Computed values

Q: What does r2SCAN+rVV10 give for SiH4 adsorbed on amorphous HfO2 with 6.7 F per nm² (coverage 0.84 per nm², intact) (remark: one small patch, and a learned potential made the glass; the surface is metastable, as it has a lower form)?
A: The shortest bond length between an H atom of the adsorbate and an Hf atom of the surface is 2.50 Å and the largest change in Si-H bond length on adsorption is 0.014 Å.